## wurtzite aluminum nitride in No. 186, boron atom occupying an aluminum lattice site
DFT (r2SCAN) results
B displacement from the ideal lattice site, charge state +1: 0.53 Å